## reduced-density amorphous InGaZnO4 (ρ = 4.75 g cm⁻³), O atom (neighbours Ga at 1.84 Å (which has 3 O), Zn at 1.84 Å (3 O), In at 2.07 Å (5 O); 2.57 Å from the defect) at an O vacancy holding one H (charge +1; as H on metal; the missing O was bonded to 1 Ga and 3 Zn; nearest metals Ga at 1.7 Å, Zn at 2.0 Å, Zn at 2.3 Å, Zn at 2.6 Å and Ga at 3.8 Å)
HSE06 ΔSCF on r2SCAN geometries results
remark: not checked against measurements; a learned potential made the glass; without the cell's charged background, about 0.2 eV higher per unit of positive charge
core-electron binding energy shift ΔCEBE of O 1s from the O mean in the defect-free film: 0.23 eV

## α-quartz SiO2 [P3221], B on Si's site next to C on O's site, charge +1, atom: O with 1 C at 1.28 Å and 1 Si at 1.76 Å, 1.3 Å from the defect
PBEsol ΔSCF on r2SCAN geometries results
remark: such values missed their lab check; less sure, as charge may have moved towards the hole
ΔBE(O 1s) vs. defect-free bulk: 3.03 eV

## monoclinic HfO2(001) sandwiched between Ti3AlC(001) electrodes, O atom (bonded to 3 Hf at 2.04 to 2.24 Å; 4.7 Å into the monoclinic HfO2(001) from the electrode's outer plane) in a stack
r2SCAN ΔSCF results
remark: atoms' shifts narrowly missed their lab check; one small model of the interface; the stack's own moments are left out; the shift's zero is unsure by a few tenths of an eV
O 1s binding energy shift relative to the average in monoclinic HfO2(001) at 3 to 5.5 Å from the metal: -0.16 eV

## beta-Ga2O3, native O interstitial, charge 0, on the O site with 3 Ga at 1.84 to 1.94 Å, atom: O with 1 O at 1.45 Å and 1 Ga at 1.91 Å, part of the defect
PBEsol ΔSCF on r2SCAN geometries results
remark: such values missed their lab check
O 1s XPS chemical shift vs. the mean of all oxygen sites in the defect-free crystal: 0.97 eV